Q: What does RPBE give for O solute atom in the [001]-tilt Σ5 (310) symmetric grain boundary of bcc W (solute coverage of one atom per 0.79 nm²) (remark: only its sign in r2SCAN was checked against measurements)?
A: The Rice-Wang change in the work of separation per solute atom (negative if embrittling) (solute at its most stable site on either fracture surface) is -2.86 eV.